Simulation summary

Ta2VNbC2 (space group P3m1, no. 156) by r2SCAN meta-GGA => elastic stiffness c33 474.3 GPa, elastic stiffness c44 104.6 GPa, ν (Hill average) 0.278, polycrystalline longitudinal elastic wave velocity v_l 6.162 km s⁻¹, transverse sound velocity v_t of the polycrystalline aggregate 3.417 km s⁻¹, Debye temperature derived from elastic moduli 479.8 K